Calculated properties

crystal, space group, system, functional, remark, formation energy per atom [eV/atom], expt.
NiMnP, P4/nmm, -, BEEF-vdW, doubtful: it includes the strain energy of another functional's geometry, -0.50, -
Ta2GaInO8, Cm, -, hybrid DFT (HSE06), -, -2.49, -
ZrPdGe, P63mc, -, DFT (LDA), doubtful: it includes the strain energy of another functional's geometry, -0.89, -
SiCoGe, Pnma, -, DFT (r2SCAN), -, 0.02, -
Ba3N2, C2/m, -, DFT-PBEsol, -, -0.48, Ba3N2 (phase not stated): formation enthalpy -86.9 kcal/mol (298 K)
C6H10INPbS2, P-1, -, PET-OMAD-S+D3(BJ) (machine-learned potential), -, -0.22, -
LiLuNiSn, F-43m, -, hybrid DFT (HSE06), -, -0.65, -
Nb5TiC3N3, P3m1, -, PET-OMat-S (machine-learned potential), -, -0.71, -
CuMgBa6, I4/mmm, -, MS-B86bl, doubtful: it includes the strain energy of another functional's geometry, 0.06, -
ZnLiBN2, I-4m2, -, DFT (LDA), -, -0.92, -
CuRu2Zr3, Cmmm, -, DFT (r2SCAN), -, -0.51, -
C6H4F4Cl2N2, P-1, -, rVV10, -, -0.55, -
Ba3Mg4La, P4/mmm, -, rMS-RPBEl, doubtful: it includes the strain energy of another functional's geometry, -0.05, -
Al3CuNiPtZr3, P-6, -, DFT-PBEsol, -, -0.73, -
CoIrLaSi2, I-4m2, -, MACE-MPA-0 (machine-learned potential), -, -0.89, -
PtZr7Si8, Cm, -, PET-OMAD-S (machine-learned potential), -, -0.89, -
RbNaZnTe2, C2/c, -, hybrid DFT (HSE06), -, -0.92, -
Ni4Co3RuGe4, P3m1, -, DFT (r2SCAN), -, -0.09, -
InB3N2P2, Pmm2, -, r2SCAN+rVV10, -, -0.04, -
SnCdPb2Te4, Imm2, -, DFT (r2SCAN), -, -0.41, -
WMo2CrC4, Imm2, Imm2 order with 44% unlike pairs, optB88-vdW, doubtful: it includes the strain energy of another functional's geometry, -0.18, -
Hf4Si2CP, P-3m1, -, hybrid DFT (HSE06), -, -0.84, -
AlAgIBr3, P1, -, hybrid DFT (HSE06), -, -1.02, -
PtZr2S3Se3, R3, -, HSE06+D3(BJ), doubtful: it includes the strain energy of another functional's geometry, -1.20, -
Hf3Ru4Ge4, Immm, -, PET-OMat-S (machine-learned potential), -, -0.53, -
Hf5MnCo4, P4/mmm, -, hybrid DFT (HSE06), -, -0.34, -
TaPtF6, Fm-3m, -, DFT (r2SCAN), -, -2.39, -
TaW4Ru4, I4/mmm, -, optB88-vdW, doubtful: it includes the strain energy of another functional's geometry, 0.12, -
MgZnSn2P4O16, C2/m, -, WC, doubtful: it includes the strain energy of another functional's geometry, -2.03, -
MoTiSi2C4, P3m1, -, DFT (LDA), doubtful: it includes the strain energy of another functional's geometry, 0.14, -
In6N4PAs, P3m1, -, SevenNet-0 (machine-learned potential), -, 0.12, -
NbWSeTe3, P3m1, -, r2SCAN+rVV10, -, -0.38, -